crystal & space group & case & method & remark & electron affinity (EA) [eV] \\
\hline
Mo2S2SeTe & - & sheet & BEEF-vdW & doubtful & 3.83 \\
Fr2TaOCl5(100) slab & I4mm & 14.2-Å-thick slab & SOGGA & - & 3.83 \\
BaLaNO & R3m & (11-20) surface, 9.4 Å film & HSE06 & - & 1.04 \\
Ga6P2As3Sb(010) slab & Cm & 12.0-Å-thick slab & LDA & - & 4.00 \\
Ga4NP2As(11-20) slab & P3m1 & 7.4-Å-thick slab & HLE17 & - & 4.93 \\
MgCd3S3Se(010) slab & Cm & 10.3-Å-thick slab & HSE06 & - & 3.80 \\
GaAl4P4As & Imm2 & (100) surface, 7.8 Å film & PBEsol+D3(BJ) & - & 4.31 \\
NaO3Cl(001) slab & P213 & 9.9-Å-thick slab & r2SCAN & - & 0.95 \\